{"compound": "Ge3Si3N8", "space_group": "Cc", "method": "PBE", "remark": "doubtful", "formation energy [eV/atom]": -0.49}
{"compound": "HfZrTi2O8", "space_group": "I-4", "method": "LDA", "remark": "doubtful: it includes the strain energy of another functional's geometry", "formation energy [eV/atom]": -3.67}
{"compound": "TaW3Mo2", "space_group": "Amm2", "method": "SevenNet-0 (machine-learned potential)", "formation energy [eV/atom]": -0.14}
{"compound": "CoAg2Sn2", "space_group": "P-6m2", "method": "PET-OMat-S (machine-learned potential)", "formation energy [eV/atom]": 0.01}
{"compound": "Zr2TiNiSi4", "space_group": "Pm", "method": "PET-OMat-S (machine-learned potential)", "formation energy [eV/atom]": -0.63}
{"compound": "monoclinic Pb2 S1 Sn1 Te2", "space_group": "No. 8", "method": "PBEsol", "formation energy [eV/atom]": -0.36}
{"compound": "CsRbPdBr5Cl", "space_group": "Imm2", "method": "LDA", "remark": "doubtful: it includes the strain energy of another functional's geometry", "formation energy [eV/atom]": -1.41}
{"compound": "tetragonal Ag2 In3 Mg1 Sr2", "space_group": "No. 107", "method": "r²SCAN", "remark": "doubtful: it includes the strain energy of another functional's geometry", "formation energy [eV/atom]": -0.24}
{"compound": "Zr2SiGe3", "space_group": "Cm", "method": "PBEsol", "formation energy [eV/atom]": -0.70}
{"compound": "FeSi-type AuBe", "method": "PET-MAD-S 1.6 (machine-learned potential)", "formation energy [eV/atom]": -0.13}
{"compound": "monoclinic Al3 Ga2 In3 N8", "space_group": "No. 8", "method": "PET-OMat-S (machine-learned potential)", "formation energy [eV/atom]": -0.58}
{"compound": "orthorhombic Mo1 Te4 W1", "space_group": "No. 31", "method": "LDA", "remark": "doubtful: it includes the strain energy of another functional's geometry", "formation energy [eV/atom]": -0.20}